formula; space group; system; theory; remark; result
4H-SiC (P63mc) at a substitutional B doping level of 7.6×10²⁰/cm³ (1.56% of C lattice sites); -; ordered neutral k-site dopants, 4 Si neighbors, undoped-host lattice (r2SCAN), site sym. 3m, w/o SOC; HSE06 on r²SCAN geometries; "not checked against measurements; another form is close in energy, and other methods may prefer it; its carriers are neither clearly free nor bound; the valence band edge is ill-defined"; "calculated mean energy of the lowest minority-spin impurity band in the gap (above the valence band edge) 0.070 eV; calculated bottom of the lowest minority-spin impurity band in the gap (above the valence band edge) -0.06 eV; calculated top of the lowest minority-spin impurity band in the gap (above the valence band edge) 0.47 eV; fractional occupancy of the lowest in-gap impurity band in the minority spin channel 76 %; share on B of the lowest minority-spin impurity band in the gap 20 %; site-projected weight on the neighbors of B (lowest in-gap impurity band, minority spin) 20 %"
vacuum-separated ZrO2 (-111) slab containing 5 cation layers and constructed from the monoclinic structure (space group P21/c); -; F substituted for O at 2 F per O, 2 O replaced per 44 Å² on each face; r²SCAN+rVV10; "not checked against measurements; the k-mesh can miss a band edge"; "electron affinity χ referenced to the bulk CBM on the side with the higher vacuum level 4.89 eV; electron affinity measured from the bulk EC to the lower of the two surface vacuum levels 4.10 eV"
am-InGaZnO4; -; "Zn atom (bonded to 5 O; to 4 O without the defect; 3.76 Å from the defect) at an O vacancy holding one H (charge +1; as H on metal; the missing O was bonded to 1 In, 1 Ga and 1 Zn; nearest metals In at 1.9 Å, Ga at 2.3 Å, Zn at 2.4 Å, In at 2.8 Å and In at 3.4 Å)"; DFT-r2SCAN; "not checked against measurements; a learned potential made the glass; without the cell's charged background, about 0.2 eV higher per unit of positive charge; with the core hole its sign may differ"; "initial-state chemical shift of the Zn 1s binding energy from its mean in the defect-free film 0.35 eV; defect-induced initial-state shift in the Zn 1s binding energy of the same atom -0.18 eV"
monoclinic HfO2(001) on amorphous SiO2; -; "Hf atom (bonded to 5 O at 1.89 to 2.20 Å; 1.3 Å into the monoclinic HfO2 from the interface) in a stack"; HSE06 ΔSCF; "atoms' shifts narrowly missed their lab check; one small model of the interface; the frozen core made Hf's shifts 21% too large in test molecules"; Hf 4f CLS vs. the average BE in the m-HfO2 interior 0.02 eV
Mo(CO)6 adsorbed on α-cristobalite SiO2(101) with 4.9 single silanols per nm²; -; coverage 0.61 per nm², intact; CCSD(T)-corrected RPA+rSE//r²SCAN+rVV10; not checked against measurements; E_ads (negative for stable adsorption) -0.49 eV
reaction HfCl(NH3)(g) → Hf(NH3)(g) + Cl(g); -; -; CCSD(T)//ωB97X-D3(BJ); not checked against measurements; bond cleavage energy at 0 K 5.59 eV
Yb-doped zinc-blende AlN (16.7% of cations replaced); -; fully relaxed, single Al40Yb8N48 SQS; DFT-PBEsol; "the same calculation in HSE06 missed its lab check; 4f levels left out"; calculated band-gap energy (counting any defect levels) 2.9 eV
RuO adsorbed on Ru(0001) with an C precoverage of 3.9 nm⁻²; -; slab cell with a surface area of 1.02 nm²; optB88-vdW//rev-vdW-DF2; "the same calculation in rev-vdW-DF2 missed its lab check on clean surfaces; the search may have missed a lower arrangement of the layer"; "formation energy, ΔE_form, using solid Ru, H2O gas and H2 gas as references 1.09 eV; change in adsorption energy relative to the clean surface (positive = weaker binding) 0.00 eV"
the gas-phase dissociative ionization e⁻ + SeBr4 → SeBr3⁺ + Br + 2 e⁻; -; -; CCSD(T)//ωB97X-D3(BJ); not checked against measurements; thermodynamic energy threshold E_thr at 0 K 9.04 eV
ZrO2 with the monoclinic P21/c structure, Al acceptors on 18.8% of the cation sublattice, O-site vacancies (4.69%) providing charge compensation; -; fully relaxed, single Zr26Al6O61 SQS; DFT-PBEsol; not checked against measurements; direction-averaged optical permittivity 4.94
C; Fd-3m; Li on C's site, charge +1, 2 unpaired electrons, Li relaxed off the site, no free-carrier scattering, 1e20 defects/cm³, 300 K, relaxation-time approximation; HSE06 (partly with r²SCAN force constants) + T-matrix and Boltzmann transport; "the same calculation in r2SCAN missed its lab check on dopants that give free carriers; leaves out scattering by the defect's spin or reorientation; from a small supercell, whose images affect the defect strongly; rough, as a distortion around the defect is nearly unstable"; "frequency below which phonons contribute 50% of κL 5.3 THz; phonon mean free path at 50% cumulative thermal conductivity 2000 nm"
isolated neutral F–Al atom pair; -; for the lowest state found, signed by the polarity of the aluminum end; scalar-relativistic r²SCAN; -; electric dipole moment at an internuclear distance of 1.4 Å 0.10 D